Calculated properties

At the DD-PBE0 on HSE06 geometries level, Y on Hf's site in HfO2 [Pca21] (charge 0, spin 1/2, about C1 symmetry, nucleus: Hf with 7 O at 2.03 to 2.25 Å, 2.25 Å from the atom with the most spin) (remark: a lower, rearranged state exists; the defect's images may have set the spin's place; the electron may be partly the host's own; the isotropic part lacks core polarization) shows a Hf-177 isotropic HFCC of -8.67 MHz and a dipolar ¹⁷⁷Hf hyperfine coupling constant T (A∥ = a$_{iso}$ + 2T) of 0.33 MHz.